Simulation summary

Q: What does LAK on r²SCAN geometries give for InGaZnO4 (R3m) with F on 6.25% of the O sites (3.1×10²¹ cm⁻³) (crystal with Ga and Zn in separate layers, periodic array of neutral dopants, site beside 1 Ga and 3 Zn, at the undoped r2SCAN lattice, site symmetry 3m, no spin-orbit coupling) (remark: the same calculation in HSE06 missed its lab check; another form is close in energy, and other methods may prefer it)?
A: The optical bandgap increase with EF raised rigidly in the undoped host bands to give the same electron count is 1.960 eV, the rigid-band electron optical effective mass of the undoped host at equal carrier density is 0.646 m₀ and the unscreened free-carrier plasma energy from rigid filling of the undoped host's conduction bands to the same electron concentration is 2.56 eV.

Task: estimate the scalar-relativistic r²SCAN result for a pair of neutral Co and Pb atoms in vacuum (energetically lowest electronic state obtained).
Answer: energy of the highest occupied orbital at an internuclear distance of 1.4 Å -3.94 eV, energy of the highest occupied orbital at an internuclear distance of 1.5 Å -4.14 eV, energy of the highest occupied orbital at an internuclear distance of 1.6 Å -3.74 eV, energy of the highest occupied orbital at an internuclear distance of 1.8 Å -4.66 eV, energy of the highest occupied orbital at an internuclear distance of 2 Å -4.83 eV and energy of the highest occupied orbital at an internuclear distance of 2.2 Å -4.82 eV

Q: What does harmonic transition-state theory on optB88-vdW//rev-vdW-DF2 give for bond scission in CH2NH* yielding CH2N* + H* on Si-terminated TiSi(210) (axes chosen so that b < c < a) (remark: the same calculation in rev-vdW-DF2 missed its lab check on barriers)?
A: The 200 °C forward rate constant, log10(k/s⁻¹) is 6.6, the 300 °C forward rate constant, log10(k/s⁻¹) is 7.8, the 400 °C forward rate constant, log10(k/s⁻¹) is 8.7, the log10 of the reverse rate constant in s⁻¹ at 300 °C, per site at unit coverages is 3.1 and the log10 of the reactive uptake coefficient per gas-surface collision at T = 300 °C is 0.0.

Task: estimate the RPBE//rev-vdW-DF2 result for the reaction Ni(acac)* → Ni* + acac* on Si-terminated NiSi2(111) (acac: acetylacetonate) (remark: this method puts whole depositions too far uphill).
Answer: reaction energy for separately adsorbed reactants and products -0.02 eV

Q: What does r²SCAN give for Cl migration by the interstitial mechanism in Ta2N [P-31m] (at rest Cl takes a site of N and pushes that atom out, at the highest saddle for diffusion within the (001) plane, Cl next to 6 Ta and 4 N) (remark: rough, from a coarse k-mesh)?
A: The Ω_rel is 15.2 Å3.

Q: What does r²SCAN with HSE06 band edges give for the arsenic interstitial (As_{i}) in orthorhombic hafnium(IV) oxide (HfO2) [Pca21] (under the most favourable growth conditions for the dopant, Δμ_As = 0 eV relative to the elemental phase) (remark: a lower state may be missing; an unsure finite-size correction; not checked against measurements)?
A: The formation energy at the VBM for charge state +5 is -5.42 eV and the formation energy at the VBM for charge state +4 is -3.04 eV.

Task: estimate the HSE06 on r²SCAN geometries result for interstitial hydrogen at the 30° Shockley partial with an gallium core in cubic gallium monoarsenide (GaAs) [F-43m] (Burgers vector 1/6⟨112⟩, line along ⟨110⟩, glide plane (111), core structure: glide set, with its core atoms paired along the line, one defect per 16.0 Å of line) (remark: the same calculation in r2SCAN missed its lab check in Si; includes the potential of a charged line, which depends on the cell).
Answer: segregation energy to the dislocation with EF at VBM + 0.42 eV, sign chosen so that positive means attraction 1.59 eV and segregation energy to the dislocation with EF at VBM + 1.27 eV, sign chosen so that positive means attraction 0.88 eV

Task: estimate the scalar-relativistic CCSD(T) result for an isolated pair of neutral Tl atoms (lowest electronic state found, head-on collision, by centre-of-mass energy) (remark: not checked against measurements).
Answer: classical turning point at 300 eV 1.076 Å

Q: What does r²SCAN give for the hydrogen interstitial neighboring a zinc-on-gallium antisite defect (H_{i}–Zn_{Ga}) in monoclinic indium gallium zinc oxide (InGaZnO4) [P2/m] (Ga and Zn ordered in rows, charge 0, Cs symmetry, atom: the defect's H, with 1 O as neighbours)?
A: The d(H···O) to the closest acceptor that O–H points towards is 1.88 Å, the O···O distance to the nearest acceptor that the O–H bond points toward is 2.7 Å and the ∠O–H···O (nearest acceptor faced by O–H) is 140 degrees.

Q: What does TASK on r²SCAN geometries give for the (10-10) IDB* in hexagonal gallium mononitride (GaN) [P63mc] (ε∥ = −2% (biaxial, in-plane, tension positive), repeat distance 31 Å) (remark: not checked against measurements; a shift away from the gap comes only from the repetition)?
A: The calculated band gap reduction is -0.014 eV, the valence-band offset relative to the perfect crystal (positive when the edge is higher) is -0.005 eV and the ΔEc relative to the perfect crystal (positive = higher in energy) is 0.009 eV.

Task: estimate the r²SCAN+rVV10 result for the reaction N(surface) + 3 HF(g) → 3 F(surface) + NH3(g) on β-Si3N4(10-10) (bare starting surface) after loss of 4.5 N/nm² and uptake of 3 F per N lost (cell area 1.32 nm²) (remark: not checked against measurements; a rebuilt layer, which a real surface needn't reach).
Answer: mean energy of reaction for building up this coverage from zero -5.88 eV and mean energy of reaction for raising the coverage from 3.0 per nm² to this value -4.43 eV

Q: What does harmonic transition-state theory on r²SCAN+rVV10//rev-vdW-DF2 give for the reaction Mo((CH3)3CN)2Cl2* + AlH3* → Mo((CH3)3CN)2Cl* + AlH3Cl* on Mo(110) (remark: the same calculation in rev-vdW-DF2 missed its lab check on barriers; a lower path, on which other bonds change too, may exist; the barrier may be far too high, as the path may not begin at the reactant's lowest pose)?
A: The log10 of the forward rate constant in s⁻¹ at 200 °C, per site at unit coverages is 3.8, the log10 of the forward rate constant in s⁻¹ at 300 °C, per site at unit coverages is 5.2 and the log10 of the forward rate constant in s⁻¹ at 400 °C, per site at unit coverages is 6.2.